Computed values

amorphous InGaZnO4, In atom (bonded to 6 O at 2.07 to 2.43 Å), defect-free, quenched sample 8 / LAK on r2SCAN geometries (remark: such values missed their lab check, which had only other elements; a learned potential made the glass) / C_Q (e²qQ/h) of ¹¹⁵In: -290 MHz